Task: estimate the sX-LDA result for tetragonal LiNbWO6(100) surface [P-421m] (9.4 Å slab).
Answer: electron affinity 4.96 eV

Q: What does rVV10 give for a two-dimensional structure of hexagonal SnZnSeTe [P63mc] (thickness 1 layer) (remark: doubtful)?
A: The electron affinity is 4.87 eV.

Task: estimate the HISS result for trigonal SrCu2Se2(11-20) surface [P-3m1] (4.1 Å slab).
Answer: electron affinity 2.22 eV

Q: What does DFT-HSE06 give for cubic Cs2KRhF6(110) surface [Fm-3m] (9.6 Å slab)?
A: The electron affinity is 1.81 eV.

Q: What does DFT (LDA) give for a neutral tellurium monovacancy (V_{Te}) (site 5 of 6) in a sheet of Bi5SbSe3Te6 (30 atoms/cell) (remark: doubtful)?
A: The electron affinity is 4.83 eV.

Task: estimate the DFT-PBEsol result for orthorhombic Cu2SiSeTe2(010) surface [Cmc21] (3.5 Å slab).
Answer: electron affinity 3.80 eV

Task: estimate the DFT-HSE06 result for monoclinic Sc2Zr2O7(010) surface [C2/m] (8.9 Å slab).
Answer: electron affinity 2.42 eV

Q: What does HISS give for a thin (100)-oriented layer of AgBS2 (film thickness ~13 Å, plane indexed on the ordered lattice, Se replacing the outermost S atoms)?
A: The electron affinity is 3.97 eV.

Q: What does rVV10 give for a sheet of In2GaTeSe2 [Cm] (2 layers) (remark: doubtful)?
A: The electron affinity is 4.56 eV.

Q: What does SCAN+rVV10 give for tetragonal BaAlSiF(100) surface [P4/nmm] (12.6 Å slab)?
A: The electron affinity is 3.25 eV.

Q: What does DFT-PBEsol give for the (11-20) surface of SnGe4Se4Te [R3m] (6.0 Å film)?
A: The electron affinity is 4.28 eV.

Q: What does DFT-PBEsol give for the (11-20) surface of MgSnF6 [R-3] (10.6 Å film)?
A: The electron affinity is 4.80 eV.

Q: What does DFT-PBEsol give for a neutral manganese monovacancy (V_{Mn}) in a sheet of MnTeMoO6 (36 atoms/cell)?
A: The electron affinity is 5.82 eV.

Q: What does DFT-HSE06 give for monoclinic Cs2CdAsH(010) surface [P21/m] (4.5 Å slab)?
A: The electron affinity is 1.31 eV.

Task: estimate the rVV10 result for a two-dimensional structure of hexagonal lead(II) oxide (PbO) [P63mc] (thickness 1 layer).
Answer: electron affinity 2.42 eV

Task: estimate the DFT (LDA) result for trigonal CaCu2S2(11-20) surface [P-3m1] (15.4 Å slab).
Answer: electron affinity 3.29 eV